SnNi2O4 in Fd-3m was studied in HSE (remark: not the ground state), where its net magnetic moment equals 0.57 μB/atom. ZnAuNi2 in C2/m was studied in GGA-PBEsol, where its net magnetic moment equals 0.13 μB/atom. Within HSE, NiRh4 in C2/m is found to have a net magnetic moment of 0.31 μB/atom. IrBa in R-3m (under 6 GPa pressure) was studied in HSE (remark: doubtful), where its net magnetic moment equals 0.03 μB/atom.